First-principles data

In the lab, O2Si (phase not stated) shows a mean surface energy of 0.2577 J/m² (powder, filler surface in air, sum of dispersion and polar components, gravimetric wetting measurement).
Task: estimate the PBEsol result for the (001) surface plane of moganite (O2Si) (space group C2/c, no. 15) (10.3 Å thick film).
Answer: surface energy 2.20 J m-2

Q: What does PET-MAD-S 1.6 (machine-learned potential) give for the (0001) surface plane of α-Ga2O3 (space group R-3c, no. 167) (9.0 Å thick film)?
A: The surface energy is 1.21 J m-2.

Task: estimate the PBE result for the (0001) surface plane of hcp Li (7.6 Å thick film).
Answer: surface energy 0.52 J m-2

Measurements on Zr (α (hcp), P63/mmc) find a mean surface energy of 1.9 J/m².
Q: What does r²SCAN give for the (10-11) surface plane of alpha-Zr (19.7 Å thick film) (remark: doubtful: it includes the strain energy of another functional's geometry)?
A: The surface energy is 1.71 J m-2.